Calculated properties

a-BSiO$_{x}$ (B:Si = 51:49) by r2SCAN+rVV10 (remark: a learned potential made the glass) -> optical relative permittivity ε$_{opt}$ 2.14, ε$_{s}$ 3.65
a-GaZnO$_{x}$ (Ga:Zn = 76:24) by r2SCAN+rVV10 (remark: a learned potential made the glass) -> optical relative permittivity ε$_{opt}$ 3.61, ε$_{s}$ 11.0
a-ZrHfAlO$_{x}$ (Zr:Hf:Al = 36:35:29) by r2SCAN+rVV10 (remark: a learned potential made the glass) -> optical relative permittivity ε$_{opt}$ 4.15, ε$_{s}$ 20.0
a-SnGeWAlO$_{x}$ (Sn:Ge:W:Al = 50:28:17:5) by r2SCAN+rVV10 (remark: a learned potential made the glass) -> optical relative permittivity ε$_{opt}$ 3.77, ε$_{s}$ 11.7
a-SiLaO$_{x}$ (Si:La = 61:39) by r2SCAN+rVV10 (remark: a learned potential made the glass) -> optical relative permittivity ε$_{opt}$ 3.05, ε$_{s}$ 12.0
amorphous Sn53Zn30In17 oxide by r2SCAN+rVV10 (remark: a learned potential made the glass) -> optical relative permittivity ε$_{opt}$ 4.29, ε$_{s}$ 15.5
amorphous germanium silicon oxide (Si/(Ge+Si) = 0.5) by r2SCAN+rVV10 (remark: a learned potential made the glass) -> optical relative permittivity ε$_{opt}$ 2.35, ε$_{s}$ 4.58
amorphous aluminum boron oxide (B/(Al+B) = 0.26) by r2SCAN+rVV10 (remark: a learned potential made the glass) -> optical relative permittivity ε$_{opt}$ 2.71, ε$_{s}$ 7.07
amorphous Si95Y5 oxynitride with 70% N by r2SCAN+rVV10 (remark: a learned potential made the glass) -> optical relative permittivity ε$_{opt}$ 3.64, ε$_{s}$ 8.09
a-GeS (atomic ratio Ge:S = 33.3:66.7) by r2SCAN+rVV10 (remark: a learned potential made the glass) -> optical relative permittivity ε$_{opt}$ 4.40, ε$_{s}$ 6.39
a-TiAlTeO$_{x}$ (Ti:Al:Te = 50:20:30) by r2SCAN+rVV10 (remark: a learned potential made the glass) -> optical relative permittivity ε$_{opt}$ 4.52, ε$_{s}$ 21.9
a-ZnSiO$_{x}$ (Zn:Si = 74:26) by r2SCAN+rVV10 (remark: a learned potential made the glass) -> optical relative permittivity ε$_{opt}$ 3.29, ε$_{s}$ 9.50
amorphous Hf56Zr32Al12 oxynitride with 11% N by r2SCAN+rVV10 (remark: a learned potential made the glass) -> optical relative permittivity ε$_{opt}$ 4.64, ε$_{s}$ 20.5
a-GaGeZnO$_{x}$ (Ga:Ge:Zn = 43:30:27) by r2SCAN+rVV10 (remark: a learned potential made the glass) -> optical relative permittivity ε$_{opt}$ 3.52, ε$_{s}$ 11.3
a-Ge–Sb–Se–S (11 at.% Ge, 31 at.% Sb, 25 at.% Se and 33 at.% S) by r2SCAN+rVV10 (remark: a learned potential made the glass) -> optical relative permittivity ε$_{opt}$ 8.89, ε$_{s}$ 19.9
a-As–Se (17 at.% As and 83 at.% Se) by r2SCAN+rVV10 (remark: a learned potential made the glass) -> optical relative permittivity ε$_{opt}$ 8.08, ε$_{s}$ 11.2
a-Ge–Se–S (32 at.% Ge, 63 at.% Se and 5 at.% S) by r2SCAN+rVV10 (remark: a learned potential made the glass) -> optical relative permittivity ε$_{opt}$ 6.05, ε$_{s}$ 8.14
a-SiBGeO$_{x}$ (Si:B:Ge = 50:39:11) by r2SCAN+rVV10 (remark: a learned potential made the glass; the cells have voids) -> optical relative permittivity ε$_{opt}$ 2.24, ε$_{s}$ 3.94
amorphous tin indium gallium oxide (Sn$_{0.45}$In$_{0.32}$Ga$_{0.23}$O$_{1.725}$) by r2SCAN+rVV10 (remark: a learned potential made the glass) -> optical relative permittivity ε$_{opt}$ 4.20, ε$_{s}$ 16.0
a-SiBZnO$_{x}$ (Si:B:Zn = 86:7:7) by r2SCAN+rVV10 (remark: a learned potential made the glass; the cells have voids) -> optical relative permittivity ε$_{opt}$ 2.24, ε$_{s}$ 4.45
amorphous zirconium germanium tellurium oxide (Te/(Zr+Ge+Te) = 0.28, Ge/(Zr+Ge+Te) = 0.05) by r2SCAN+rVV10 (remark: a learned potential made the glass) -> optical relative permittivity ε$_{opt}$ 4.53, ε$_{s}$ 20.4
a-Ge–P–Te–S (32 at.% Ge, 12 at.% P, 18 at.% Te and 38 at.% S) by r2SCAN+rVV10 (remark: a learned potential made the glass) -> optical relative permittivity ε$_{opt}$ 8.92, ε$_{s}$ 13.6
a-HfLaSrO$_{x}$ (Hf:La:Sr = 59:32:9) by r2SCAN+rVV10 (remark: a learned potential made the glass) -> optical relative permittivity ε$_{opt}$ 4.13, ε$_{s}$ 20.7
a-Ge–Sb–S (35 at.% Ge, 15 at.% Sb and 50 at.% S) by r2SCAN+rVV10 (remark: a learned potential made the glass) -> optical relative permittivity ε$_{opt}$ 9.54, ε$_{s}$ 18.0